DFT results

- bare W(110) versus amorphous Si3N4 with 4.3 NH2 and 4.3 NH per nm², initial uptake of bis(cyclopentadienyl)dimethylhafnium after the inhibitor bis(dimethylamino)dimethylsilane (100 Pa; a layer with a one-molecule gap in each cell wherever it stays), precursor at 10 Pa: transition-state theory on r2SCAN+rVV10 (no better than guessing on published processes) (remark: this method missed its lab check on sticking probabilities; first steps on ideal surfaces, not a film's selectivity; one patch of a glass that a learned potential made; the slab has a lower form; this approach missed its lab check on selectivity; uptake on W(110) is rough) log10 of the uptake rate ratio of W(110) to Si$_{3}$N$_{4}$ at 150 °C 8.1